DFT results

At the HISS level, an O vacancy near the interface of Al2O3 on Si(001) (5.3 Å into the amorphous Al2O3 from interface 2, the lower (001) face of Si against Al2O3, at a site bonded to 3 Al) (remark: one site in one model; includes a wider rearrangement of the stack; not converged with the cell's size; a lower structure may be missing; the same calculation in HSE06 missed its lab check) shows an energy of the +2/0 charge transition level above the valence-band maximum of silicon of 1.11 eV.
According to TASK, an O vacancy near the interface of HfO2/SiO2 on Si(001) (model 2) (4.6 Å into amorphous HfO2 from interface 3 (the second SiO2/HfO2 interface), site bonded to 3 Hf) (remark: one site in one model; one charge is only metastable; not converged with the cell's size; the same calculation in HSE06 missed its lab check) has an energy of the +1/0 charge transition level above the valence-band maximum of silicon of 1.06 eV.
At the HSE level, a near-interface V_Si decorated with H at the Si2N2O–Si(001) interface (3.5 Å deep in Si, measured from interface 1) (remark: one site in one model; this method missed its lab check) shows an energy of the -1/-2 charge transition level above the valence-band maximum of silicon of 1.11 eV.
At the r²SCAN level, interstitial hydrogen near the SiO2/Si(001) heterointerface (0.6 Å from interface 1 in a-SiO2, bonded to 2 Si for q = +1 and to 1 Si for q = -1) (remark: one site in one model; a metastable level in HSE06; its rebonding leaves an atom further out short of a bond; the same calculation in HSE06 missed its lab check) shows an energy of the 0/-1 charge transition level above the valence-band maximum of silicon of 0.61 eV.
According to HISS, interstitial H near the interface of Hf0.5Zr0.5O2/SiO2 on Si(001) (0.6 Å into the amorphous SiO2 from interface 2, the first interface of SiO2 with Hf0.5Zr0.5O2, bonded to 1 O at charge +1, bonded to 1 Hf at charge -1) (remark: one site in one model; one charge is only metastable; the H stays a proton, with its electrons on the stack's own atoms; its depth differs with its charge; the same calculation in HSE06 missed its lab check) has an energy of the 0/-1 charge transition level above the valence-band maximum of silicon of -0.21 eV.
According to r²SCAN, interstitial H near the interface of HfO2 on Si(001) (0.1 Å into the amorphous HfO2 from interface 2, the lower (001) face of Si against HfO2, bonded to 1 O at charge +1, bonded to 1 H at charge -1) (remark: one site in one model; the defect moves or rebonds away from this site; its depth differs with its charge; the same calculation in HSE06 missed its lab check) has an energy of the +1/-1 charge transition level above the valence-band maximum of silicon of 0.66 eV.
According to HISS, interstitial O near the interfaces of ZrO2 on an interfacial SiO2 layer on Si(001) (2.4 Å into the amorphous SiO2 from interface 3, the second interface of SiO2 with ZrO2, bonded to 2 Si at charge 0, bonded to 2 Si at charge -2) (remark: one site in one model; one charge is only metastable; the defect moves or rebonds away from this site; not converged with the cell's size; the same calculation in HSE06 missed its lab check) has an energy of the 0/-2 charge transition level above the valence-band maximum of silicon of -0.62 eV and an energy of the -1/-2 charge transition level above the valence-band maximum of silicon of -1.26 eV.
According to HISS, interstitial hydrogen near the Si4O5N2/Si(001) heterointerface (1.3 Å on the Si side of interface 1, coordinated by 1 N at charge +1 and by 1 Si at charge -1) (remark: one site in one model; a metastable level in HSE06; its rebonding leaves an atom further out short of a bond; the same calculation in HSE06 missed its lab check) has an energy of the 0/-1 charge transition level above the valence-band maximum of silicon of 0.90 eV.